Simulation summary

crystal, system, theory, remark, log10 of the rate constant of the reaction from the adsorbed state in s⁻¹ (250 °C)
amorphous HfO2 with 6.7 OH/nm², "reaction Hf(NO3)4 → Hf(NO3)3* + NO3* at a full inhibitor layer of aniline (bound by aniline + OH* → C6H6N* + H2O; 4.2 per nm²), 1.19 nm² periodic slab, gas held at 10 Pa", transition-state theory on rev-vdW-DF2//r2SCAN+rVV10, "not checked against measurements; a higher saddle may lie on the way; from a constrained structure, not a true saddle; one patch of a glass that a learned potential made; with estimated vibrations", -16.5
amorphous SiO2 with 4.1 OH/nm², "reaction O-[C3H9Si]* + GaCl3 → O-GaCl2* + [C3H9Si]Cl at a full inhibitor layer of (dimethylamino)trimethylsilane (bound by SiMe3(NMe2) + H* → SiC3H9* + C2H7N; 2.8 per nm²), less one molecule per cell,, 1.45 nm² periodic slab, gas held at 10 Pa", transition-state theory on HSE06-D3(BJ)//r2SCAN+rVV10, not checked against measurements; one patch of a glass that a learned potential made; the slab has a lower form; with estimated vibrations, -3.4